Computed values

Calculations on Hf2TcB2 (space group P4/mbm) with r²SCAN yield a net magnetic moment of 0.00 μB per atom. With rev-vdW-DF2, we obtain for SiHBr (space group P2$_1$/m) a net magnetic moment of 0.00 μB per atom. Calculations on ThFe4Sb12 (space group Im-3) with PBEsol yield a net magnetic moment of 0.00 μB per atom. Calculations on WO2 (space group Pmn21) with HSE06 yield a net magnetic moment of 0.00 μB per atom. Calculations on Hg$_4$SiSe$_6$ (space group C222) with r²SCAN+rVV10 yield a net magnetic moment of 0.00 μB per atom. Calculations on vanadium dioxyfluoride (VO$_2$F) (space group Cmcm) with r²SCAN+U yield a net magnetic moment of 0.00 μB per atom. Calculations on BeAlSiO$_3$N (space group P6$_3$/m) with r²SCAN yield a net magnetic moment of 0.00 μB per atom. Calculations on Al4GeSiAs4 (space group R3m) with HSE06 yield a net magnetic moment of 0.00 μB per atom. With r²SCAN, we obtain for Co$_2$BeB$_2$ (space group Cmmm) a net magnetic moment of 0.00 μB per atom. Calculations on WAsS (space group R$\bar{3}$m) with r²SCAN+rVV10 yield a net magnetic moment of 0.00 μB per atom. With r²SCAN, we obtain for Be4V2O9 (space group P-4) a net magnetic moment of 0.00 μB per atom. Calculations on HfNiGe (space group F$\bar{4}$3m) with r²SCAN+rVV10 yield a net magnetic moment of 0.00 μB per atom. Calculations on LiVRuGe (space group F$\bar{4}$3m) with r²SCAN yield a net magnetic moment of 0.00 μB per atom. With r²SCAN+rVV10, we obtain for ordered Mg$_{0.75}$Cd$_{0.25}$S (space group R$\bar{3}$m) a net magnetic moment of 0.00 μB per atom. With r²SCAN, we obtain for Na$_3$Au$_2$ (space group R$\bar{3}$c) a net magnetic moment of 0.00 μB per atom. Calculations on SrBe(CN$_2$)$_2$ (space group Ccce) with r²SCANh yield a net magnetic moment of 0.00 μB per atom. Calculations on zinc cyanamide (ZnCN$_2$) (space group R$\bar{3}$m) with r²SCAN+rVV10 yield a net magnetic moment of 0.00 μB per atom. Calculations on arsenopyrite-type iridium pernitride with r²SCAN yield a net magnetic moment of 0.00 μB per atom. Calculations on SrCu$_9$Au$_4$ (space group P$\bar{3}$1m) with r²SCAN yield a net magnetic moment of 0.00 μB per atom. With r²SCAN+rVV10, we obtain for ordered In$_2$Zr$_{0.5}$Ti$_{0.5}$Se$_5$ (space group P1) a net magnetic moment of 0.00 μB per atom. Calculations on Sr$_{21}$Nd$_6$O$_{26}$ (space group I4/mmm) with r²SCAN (remark: 4f moments left out) yield a net magnetic moment of 0.00 μB per atom. Calculations on Y3Cu8MgO16 (space group P1) with r²SCAN+U (remark: the magnetic order is undecided) yield a net magnetic moment of 0.04 μB per atom. With r²SCAN, we obtain for Y4Zr3O12 (space group P-1) a net magnetic moment of 0.00 μB per atom. Calculations on RbTlAl$_2$O$_4$ (space group R3) with r²SCAN yield a net magnetic moment of 0.00 μB per atom. With r²SCAN0, we obtain for lanthanum(III) tungstate (La$_2$W$_3$O$_{12}$) (space group P$\bar{4}$2$_1$m) a net magnetic moment of 0.00 μB per atom. With r²SCAN, we obtain for CdIn$_2$SnP$_4$ (space group I$\bar{4}$) a net magnetic moment of 0.00 μB per atom. With r²SCAN+U, we obtain for Na$_2$CuO$_2$ (space group Immm) a net magnetic moment of 0.00 μB per atom. With r²SCAN, we obtain for LaY3O6 (space group Ia-3) a net magnetic moment of 0.00 μB per atom. Calculations on Y$_2$Sc$_3$S$_6$ (space group C2/m) with r²SCAN+rVV10 yield a net magnetic moment of 0.00 μB per atom. Calculations on LiTi$_3$Pt$_2$O (space group Fd$\bar{3}$m) with r²SCAN yield a net magnetic moment of 0.00 μB per atom. Calculations on Ca2Ge (space group Fm-3m) with r²SCAN yield a net magnetic moment of 0.00 μB per atom. Calculations on KSbP$_2$S$_6$ (space group P1) with r²SCAN yield a net magnetic moment of 0.00 μB per atom.